{"formula": "Ta₂Si (ditantalum silicide)", "sg": "Pnma", "case": "(100) facet, 6.7 Å thick film", "xc": "GGA-PBEsol", "N(E) within ~0.2 eV of E_F [states/eV per atom]": 0.822}